Computed values

Calculations on TiRhCu (C2/c) with MACE-MPA-0 (machine-learned potential) yield a bulk modulus K of 172 GPa.
Calculations on AgCuSc2S4 (I-42m) with GGA-PBEsol yield a bulk modulus K of 72 GPa.
With HSE06+D3(BJ), we obtain for rhombohedral SrCdAsI (R$\bar{3}$m, No. 166) a bulk modulus K of 31 GPa.
Calculations on HfTi2GeO8 (C2/m) with GGA-PBEsol yield a bulk modulus K of 226 GPa.